Computed values

r²SCAN predicts that the (001) surface of Ti2Cr2C3 [C2/m] (9.6 Å film) has an electronic density of states near the Fermi level (within about 0.2 eV) of 0.455 states/eV per atom, a degree of spin polarisation around E_F of 38.37 % and a max. atomic spin moment m_s of 2.101 μ_B.